Calculated properties

compound, symmetry, system, method, remark, enthalpy of formation [eV/atom], lab value
BNi2, "I4/mcm, no. 140", -, GGA-PBE, doubtful: it includes the strain energy of another functional's geometry, -0.3, "formation enthalpy -63.8 kJ/mol, or -0.22 eV/atom (tetragonal, 298 K)"
ordered In0.6Ga0.4P0.6Sb0.3As0.1, "Pm, no. 6", -, GGA-PBEsol, doubtful: it includes the strain energy of another functional's geometry, -0.1, -
ordered InSb0.25P0.75, "P-43m, no. 215", -, WC, -, -0.1, -
F2O2W, "Cmcm, no. 63", "sheet, 1 ML", DFT-LDA, doubtful: it includes the strain energy of another functional's geometry, -2.7, -
ordered In0.5Ga0.5Sb, "Cm, no. 8", -, PET-OMat-S (machine-learned potential), -, 0.0, -
Cu2AlInW4O16, C2, -, GGA-PBEsol, -, -2.0, -
Ag2BiInLi4, "R3m, no. 160", -, r²SCAN+SOC, doubtful: it includes the strain energy of another functional's geometry, -0.3, -
ordered W0.5Mo0.5GeSi, "Cmmm, no. 65", -, GGA-PBE, -, -0.2, -
CuHgI4Li, "P222, no. 16", -, GGA-PBE, -, -0.6, -
Hf3Co2Si3, Cmcm, -, SevenNet-l3i5 (machine-learned potential), -, -0.9, -
ordered Mg0.5Zn0.5O, "R3m, no. 160", -, DFT-LDA, -, -2.3, -
ordered Hf0.25Zr0.25Ti0.5Se2, "P2/m, no. 10", -, PBE+D3(BJ), -, -1.2, -
ordered InTe0.5Se0.5, -, sheet, r²SCAN+D3(BJ), doubtful: it includes the strain energy of another functional's geometry, -0.5, -
LaB6, Pm-3m, -, r²SCAN+D3(BJ), doubtful: it includes the strain energy of another functional's geometry, -0.6, formation enthalpy -400 kJ/mol (cubic hexaboride)
CN3Nb4, "Pm-3m, no. 221", -, GGA-PBEsol, -, -1.0, -
CSi3, "R3m, no. 160", -, GGA-PBEsol, -, 0.3, -